Calculated properties

Ge2Si3 (C2/m) by GFN1-xTB (tight binding) -> mean atomic volume 22.9 Å³/atom